Formula; Symmetry; System; Theory; Remark; Hole eff. mass (directional harmonic avg.) [mₑ]
Pd3P2S8 (palladium thiophosphate); #164; -; PBE+D3(BJ); -; 1.227
HfTiO4; P-421m; +1% uniaxial strain along [100]; PW91; -; 2.841
Hf3TiSe8; -; 2D form, +1% in-plane uniaxial strain perpendicular to the shortest lattice vector, other dimensions fixed; DFT-PBE; doubtful: the gap is so narrow that the bands may be inverted; 0.152
cubic perovskite cesium thallium trichloride; #225; [111] axis strained by +3%, remaining dimensions unchanged; PBEsol+D3; -; 0.538